First-principles data

Within HSE06 (partly with r²SCAN force constants) + T-matrix and Boltzmann transport, an As_Se center in zinc-blende ZnSe [F-43m] (charge -1, no free-carrier scattering, 1e20 defects/cm³) (remark: the same calculation in r2SCAN missed its lab check on dopants that give free carriers; the change in the bonds probably reaches beyond the atoms calculated) is found to have a mean inverse phonon lifetime at 0.5 THz from the defect mass difference alone of 7e-05 ns⁻¹, a mean inverse phonon lifetime at 1 THz from the defect mass difference alone of 0.0014 ns⁻¹, a mean inverse phonon lifetime at 1.5 THz from the defect mass difference alone of 0.011 ns⁻¹, a mean inverse phonon lifetime at 2 THz from the defect mass difference alone of 0.055 ns⁻¹ and a mean inverse phonon lifetime at 3 THz from the defect mass difference alone of 0.056 ns⁻¹.

A Fe_Al center in α-Al2O3 (charge +1, 2 unpaired electrons, no free-carrier scattering, 1e20 defects/cm³) was studied in HSE06 (partly with r²SCAN force constants) + T-matrix and Boltzmann transport (remark: the same calculation in r2SCAN missed its lab check on dopants that give free carriers; leaves out scattering by the defect's spin or reorientation; the change in the bonds probably reaches beyond the atoms calculated), where its mean inverse phonon lifetime at 2 THz from the defect mass difference alone equals 0.093 ns⁻¹, its mean inverse phonon lifetime at 3 THz from the defect mass difference alone equals 0.58 ns⁻¹, its mean inverse phonon lifetime at 4 THz from the defect mass difference alone equals 2.5 ns⁻¹, its mean inverse phonon lifetime at 6 THz from the defect mass difference alone equals 43 ns⁻¹, its mean inverse phonon lifetime at 8 THz from the defect mass difference alone equals 71 ns⁻¹ and its mean inverse phonon lifetime at 12 THz from the defect mass difference alone equals 32 ns⁻¹.

Within r²SCAN + T-matrix and Boltzmann transport, a Ni_C center in cubic diamond (C) (charge +2, no free-carrier scattering, 1e20 defects/cm³) (remark: this method missed its lab check on dopants that give free carriers) is found to have a mean inverse phonon lifetime at 4 THz from the defect mass difference alone of 0.82 ns⁻¹, a mean inverse phonon lifetime at 6 THz from the defect mass difference alone of 6.3 ns⁻¹, a mean inverse phonon lifetime at 8 THz from the defect mass difference alone of 41 ns⁻¹, a mean inverse phonon lifetime at 12 THz from the defect mass difference alone of 350 ns⁻¹, a mean inverse phonon lifetime at 16 THz from the defect mass difference alone of 87 ns⁻¹ and a mean inverse phonon lifetime at 24 THz from the defect mass difference alone of 74 ns⁻¹.

Within r²SCAN + T-matrix and Boltzmann transport, a Sc_C center in 4H-SiC (4H polytype, hexagonal (h) C site, charge +3, 2 unpaired electrons, Sc relaxed off the site, like an interstitial beside a vacancy, no free-carrier scattering, 1e20 defects/cm³) (remark: this method missed its lab check on dopants that give free carriers; leaves out scattering by the defect's spin or reorientation) is found to have a mean inverse phonon lifetime at 2 THz from the defect mass difference alone of 0.10 ns⁻¹, a mean inverse phonon lifetime at 3 THz from the defect mass difference alone of 0.59 ns⁻¹, a mean inverse phonon lifetime at 4 THz from the defect mass difference alone of 2.3 ns⁻¹, a mean inverse phonon lifetime at 6 THz from the defect mass difference alone of 22 ns⁻¹, a mean inverse phonon lifetime at 8 THz from the defect mass difference alone of 95 ns⁻¹ and a mean inverse phonon lifetime at 12 THz from the defect mass difference alone of 36 ns⁻¹.